formula & system & method & remark & formation energy from 0.5 rutile TiO2 and 0.5 rutile GeO2 [meV per formula unit] \\
\hline
rutile-type TiO2 with 4 Ge substituted for Ti per 8 formula units & a single unstressed quasi-random cell & r2SCAN+rVV10 & not checked against measurements & 71.1 \\
a (100) superlattice of rutile TiO2 and GeO2 & 1 and 1 cation planes in turn, stress-free & HSE06 on r2SCAN+rVV10 geometries & not checked against measurements & 25.9 \\